The N PKA in silicon nitride (beta-Si3N4 lattice, 182 atoms, 0 K, site with 3 Si nearest neighbours and on no triad axis, [-0.03 -0.1 0.13 1] knock-on at 60° to an outgoing bond vector, extrapolating to pass 0.3 Å from a Si site after 3.4 Å, single run at recoil energy 56.3 eV) was studied in r2SCAN molecular dynamics, where its time to peak potential energy equals 62.6 fs, its displacement of the primary knock-on atom from its lattice site at maximum potential energy equals 3.23 angstrom, its N–N distance of closest approach in the simulation cell equals 1.42 angstrom, its closest approach between any nitrogen atom and any silicon atom in the cell equals 1.03 angstrom and its Si–Si distance of closest approach in the simulation cell equals 1.74 angstrom.
Within r2SCAN molecular dynamics, a recoiling Al atom in Al2O3 (corundum structure, bonded to 6 O, 190-atom cell at 0 K, kicked about 3° off [0001], 46° from pointing at a bonded neighbour, on a line that passes 0.1 Å from the Al atom 2.6 Å ahead, one trajectory after a recoil of 27.1 eV) is found to have a time to peak potential energy of 11.4 fs, a displacement of the primary knock-on atom from its lattice site at maximum potential energy of 1.25 angstrom, an Al–Al distance of closest approach in the simulation cell of 1.57 angstrom, a closest approach between any aluminum atom and any oxygen atom in the cell of 1.50 angstrom and an O–O distance of closest approach in the simulation cell of 2.25 angstrom.
The Si PKA in cubic silicon (space group Fd-3m, no. 227) (PKA coordinated by 4 Si, 144-atom supercell, 0 K, recoil direction [-1 0.19 0], 47° from the direction to a bonded neighbor, impact parameter 1.5 Å with the Si atom 4.3 Å ahead, single trajectory, PKA energy 22.6 eV) was studied in r2SCAN molecular dynamics, where its time to peak potential energy equals 101.0 fs, its displacement of the primary knock-on atom from its lattice site at maximum potential energy equals 3.81 angstrom and its Si–Si distance of closest approach in the simulation cell equals 1.76 angstrom.
Within r2SCAN molecular dynamics, the N PKA in hexagonal aluminum nitride (space group P6_3mc, no. 186) (wurtzite-type, 192-atom supercell at 0 K, one trajectory, recoil atom 4-fold coordinated by Al, launched with 39.1 eV along [-0.37 1 -0.63 0.32], 20° from head-on with a bonding partner, Al atom 1.8 Å along the launch line and 0.7 Å off it) is found to have a time to peak potential energy of 51.6 fs, a displacement of the primary knock-on atom from its lattice site at maximum potential energy of 2.50 angstrom, an Al–Al distance of closest approach in the simulation cell of 1.96 angstrom, a closest approach between any aluminum atom and any nitrogen atom in the cell of 1.14 angstrom and a N–N distance of closest approach in the simulation cell of 1.15 angstrom.
Within r2SCAN molecular dynamics, a recoiling Si atom in SiGe (space group F-43m) (bonded to 4 Ge, 144-atom cell at 0 K, kicked about 3° off [-1-1-1], 68° from pointing at a bonded neighbour, on a line that passes 2.1 Å from the Ge atom 4.1 Å ahead, one trajectory after a recoil of 9.95 eV) is found to have a time to peak potential energy of 286.2 fs, a displacement of the primary knock-on atom from its lattice site at maximum potential energy of 5.06 angstrom, a Ge–Ge distance of closest approach in the simulation cell of 2.83 angstrom, a closest approach between any germanium atom and any silicon atom in the cell of 2.24 angstrom and a Si–Si distance of closest approach in the simulation cell of 2.39 angstrom.